DFT results

β-Si3N4 (space group P63/m), Y on Si's site, charge 0, spin 1/2, about Cs symmetry, nucleus: N with 2 Si at 1.73 Å and 1 Y at 2.17 Å, with the most spin by PBEsol on HSE06 geometries => isotropic hyperfine parameter A_iso of ¹⁴N 11.1 MHz, dipolar hyperfine coupling T of ¹⁴N (A∥ = A_iso + 2T) 22.2 MHz, ¹⁴N NQCC 2.94 MHz, atomic spin population (Voronoi partitioning) 0.459 electrons